ligand-dissociation step Ru(CH2C(CH)CH2)* ⟶ Ru* + CH2C(CH)CH2* at the Ru(10-11) surface
functional: harmonic transition-state theory on optB88-vdW//rev-vdW-DF2
remark: the same calculation in rev-vdW-DF2 missed its lab check on barriers; the saddle is mainly another motion than the bond's breaking
200 °C forward rate constant, log10(k/s⁻¹): 4.3
300 °C forward rate constant, log10(k/s⁻¹): 5.8
400 °C forward rate constant, log10(k/s⁻¹): 6.9
log10(k_rev/s⁻¹) at 300 °C, per site at unit coverages: 5.8

Zn/Zr co-substituted wurtzite GaN with cation-site fractions of 8.33% Zn and 8.33% Zr, stress-free, one quasi-random Ga40Zn4Zr4N48 cell
functional: LDA
remark: not checked against measurements
kt²: 3.9 %

4H-silicon carbide, fluorine on the carbon site, on the quasi-cubic site of C, net spin 1 μB at charge 0 and 0 μB at charge -1, in a metastable form at charge -1
functional: HISS + one-dimensional multiphonon theory with HSE06 coupling
remark: such values missed their lab check badly, and real capture can be far faster
direct nonradiative multiphonon electron capture cross section at room temperature, initial charge state 0: 2.7e-15 cm²

clean CoSi2(111) with the surface stacking sequence Si/Co/Si, O atom (bonded to H and C; donating an H bond to O) of intact adsorbed hexafluoroacetylacetone (enol), coverage 0.91 per nm²
functional: RPBE ΔSCF on r²SCAN+rVV10 geometries
remark: not checked against measurements
core-level O 1s binding-energy shift (relative to O bonded to H and C in gaseous Hhfac, after adding the adsorbate-free surface's work function): -3.04 eV

oxygen vacancy near the a-Al2O3/a-SiO2 interface, 1.2 Å into the amorphous Al2O3 from interface 1, total charge +2, reaction: H in the O vacancy + H on a nearby anion → the vacancy + H2
functional: HISS
remark: one path at one site in one model; the reactants have a lower arrangement; not checked against measurements
total-energy change from initial to final state: 0.07 eV

clean Co(0001), reaction [C4H9S]* + HfCl4 → Cl* + [C4H9S]HfCl3 at a full inhibitor layer of butanethiol (bound by BuSH → C4H9S* + ½ H2; 6.1 per nm²), less one molecule per cell,, 1.47 nm² cell
functional: optB88-vdW//r²SCAN+rVV10
remark: not checked against measurements; from a constrained structure, not a true saddle; the products lie above the transition state; the top may be a constrained point on the way into the layer
transition-state energy referenced to the reactants at infinite separation: 0.01 eV

amorphous 5:1:6 indium-gallium-zinc oxide, Zn atom (bonded to 4 O; 2.50 Å from the defect) at interstitial H (charge -1; as a hydroxyl; nearest metals In at 2.2 Å, Zn at 2.4 Å, Zn at 2.5 Å, In at 2.5 Å and In at 2.9 Å)
functional: HSE06 on r²SCAN geometries
remark: such values missed their lab check; a learned potential made the glass; metals trap two of the electrons, and in HSE06 such forms are almost never as stable as charge +1; includes a lasting rearrangement of the glass
C_Q (e²qQ/h) of ⁶⁷Zn: 18.8 MHz

InGaZnO4 in the amorphous state, O atom (bonded to 2 In and 1 Ga at 1.83 to 2.11 Å), defect-free, quenched sample 1
functional: LAK on r²SCAN geometries
remark: such values missed their lab check; a learned potential made the glass
¹⁷O quadrupole coupling constant (C_Q): 5.22 MHz

TiN [Fm-3m], interstitial I, most stable site, I takes a site of N and pushes that atom out, I next to 6 Ti and 13 N, host N displaced off the lattice sites, I taken from HI with release of H2
functional: PBEsol on rescaled r²SCAN geometries
remark: not checked against measurements; the small cell strains the interstitial, raising its energy
heat of solution without zero-point correction: 14.31 eV
impurity solution energy after r2SCAN zero-point correction: 14.34 eV

disordered RuO2 layer on Ru(0001), with 3.8 OH per nm² (a model of ruthenium's native oxide), H2 adsorbed, 1.57 nm² cell, gas at 10 Pa
functional: transition-state theory on rev-vdW-DF2//r²SCAN+rVV10
remark: not checked against measurements; its electronic state is in doubt; one patch of a glass that a learned potential made
log10 θ_mol,eq (fractional, non-reactive) at 250 °C: -9.3

amorphous 1:3:2 indium-gallium-zinc oxide, O atom (bonded to 1 In and 2 Ga at 1.84 to 2.09 Å), defect-free, quenched sample 4
functional: HSE06 on r²SCAN geometries
remark: such values missed their lab check; a learned potential made the glass
¹⁷O quadrupole coupling constant (C_Q): 5.80 MHz

CH3 adspecies on the Al termination of CuAl2(001) (theta phase)
functional: r²SCAN+rVV10//rev-vdW-DF2
remark: the same calculation in rev-vdW-DF2 missed its lab check on binding energies
harmonic Gibbs free energy of adsorption at 10 Pa and 200 °C: -0.95 eV
harmonic Gibbs free energy of adsorption at 10 Pa and 300 °C: -0.73 eV
harmonic Gibbs free energy of adsorption at 10 Pa and 400 °C: -0.51 eV

AlBrI3(a) → AlBrI2(a) + I(a) on Al3Sc(111)-Al/Sc
functional: rev-vdW-DF2
remark: this method puts whole depositions too far uphill
reaction energy with each species adsorbed separately: -0.90 eV

the gas-phase ion-pair formation e⁻ + GeH(OMe)2 → Ge(OMe)2⁺ (rearranged) + H⁻ + e⁻
functional: B2GP-PLYP-D3(BJ)//ωB97X-D3(BJ)
remark: not checked against measurements
thermochemical onset at 0 K: 9.42 eV

V_O+H complex in a-InZnO with In:Zn = 5:1, mean over sites
functional: HSE06 + transition-state theory with r²SCAN prefactors
remark: a learned potential made the glass; not checked against measurements; only 10 of 21 sites gave a value; in r2SCAN it would probably ionise first at most sites
log10 k_hop(100 °C) in s⁻¹, minimum-E_a H migration between metal cations, defect charge +1: -7.7
log10 k_hop(250 °C) in s⁻¹, minimum-E_a H migration between metal cations, defect charge +1: -1.8
log10 k_hop(400 °C) in s⁻¹, minimum-E_a H migration between metal cations, defect charge +1: 1.5

Cl-terminated Si(100)-(2×1), one Cl per surface dimer atom, reaction PH2(tBu) → PH(tBu)* + H* (opening one of the surface's Si-Si bonds; PH2(tBu) = (tert-butyl)phosphine), 1.18 nm² cell, gas at 10 Pa
functional: transition-state theory on rev-vdW-DF2//r²SCAN+rVV10
remark: this method missed its lab check on sticking probabilities; the product can fall back, so it assumes a further step that takes 1 s; with estimated vibrations
log10 of the net turnover frequency in s⁻¹ at 150 °C, neglecting competing reactions: -19.8
log10 of the net turnover frequency in s⁻¹ at 250 °C, neglecting competing reactions: -18.8
log10 of the net turnover frequency in s⁻¹ at 350 °C, neglecting competing reactions: -18.1
log10 of the net turnover frequency in s⁻¹ at 450 °C, neglecting competing reactions: -17.6

Si0.5Ge0.5(100)(2×1) with one Cl per dimer atom, after Cl-to-F exchange of 0.8 Cl/nm², reaction Cl(surface) + 1/2 F2(g) → F(surface) + 1/2 Cl2(g), 1.23 nm² cell
functional: rev-vdW-DF2//r²SCAN+rVV10
remark: r2SCAN+rVV10 missed its lab check on metals; one random arrangement of the alloy
average reaction energy from zero to this coverage: -1.98 eV

Si3N4(0001) (β phase, NH2: 6.0 nm⁻², NH: 6.0 nm⁻²), C atom (in CH5InN; bonded to 3 H and In) of the adsorbed product of the step N-InMe2* + NH3 → N-InMe(NH2)* + CH4 (earlier: InMe3 binds at N-H and loses Me as CH4), coverage 0.67 per nm²
functional: r²SCAN+rVV10
remark: the product may have lower forms
C–H bond length: 1.09 Å
C–In bond length: 2.19 Å
height h above the top non-H atom of the adsorbate-free slab: 2.3 Å

Zr single atom on defective free-standing 1H-MoS2 monolayer with one missing Mo atom
functional: rev-vdW-DF2 on r²SCAN+rVV10 geometries
remark: the same calculation in r2SCAN+rVV10 missed its lab check
binding strength at the deepest site, measured from the isolated atom (positive if bound): 13.73 eV
energy at the global minimum site vs. adatom on the pristine sheet: -10.33 eV

CuAu-ordered GaAlAs2, oxygen at an interstitial site, an ordered alloy
functional: DD-RSH-CAM
remark: a further charge may be stable; a lower state may be missing; this method missed its lab check
most positive stable charge: 0.00 e
lowest stable charge state: -2 e

c-CeO2(100) (fluorite, Fm-3m, free-standing slab, 7 cation layers), bare
functional: one-shot HSE06 on r²SCAN+rVV10 orbitals and geometries
remark: not checked against measurements; one-shot gaps come out too wide in this compound; the k-mesh can miss a band edge
electron affinity (EA) based on the bulk conduction band edge, averaged over the top and bottom surfaces: 3.68 eV

Cu2O(100) with 5.6 bridging OH per 100 Å² (model for the native oxide on copper), reaction Ru(tmm)(CO)3 → Ru(tmm)(CO)2* + CO (Ru(tmm)(CO)3 = tricarbonyl(trimethylenemethane)ruthenium) at a full inhibitor layer of bis(dimethylamino)dimethylsilane (bound by SiMe2(NMe2)2 + H* → SiC4H12N* + C2H7N; 1.4 per nm²), less one molecule per cell,, 1.43 nm² cell
functional: rev-vdW-DF2//r²SCAN+rVV10
remark: not checked against measurements
ΔE_rxn (separated reactants → adsorbed products): 0.30 eV
ΔE, separated reactants → separated products: 0.66 eV

isolated Nb atom on defective free-standing ML 1T-PtSe2 (one V_Se, upper Se sublayer)
functional: HSE06+rVV10 on r²SCAN+rVV10 geometries
remark: not checked against measurements; from below, a trap on the path costs more to leave; assumes that the spin changes freely
activation energy for passing through the sheet from above, starting from the landing site: 3.29 eV
permeation barrier through the sheet from the lower side, relative to the adsorption site where the atom lands: 0.11 eV

inward diffusion of C at the Pd(111) surface, 1.7 C atoms/nm², from its most stable site up to 2.15 Å deep to that 2.15 to 4.3 Å deep
functional: rev-vdW-DF2
overall electronic energy barrier (w/o ZPVE): 1.76 eV
shift in activation energy due to zero-point vibrations: 0 eV
attempt frequency ν_0 (T = 300 °C): 5.8e+12 s⁻¹